DFT results

(010)-oriented NiSi (Pnma axes, b shortest) with 14.2 sulfur atoms per square nanometer adsorbed on its previously bare surface, 1.13 nm² cell by r2SCAN+rVV10 (remark: a rebuilt layer, which a real surface needn't reach; from a provisional projection; the starting surface has a lower form) → mean S-Si ICOHP (added S bonded to 2 Si) -6.28 eV, mean S-Si bond order ICOBI (added S bonded to 2 Si) 0.88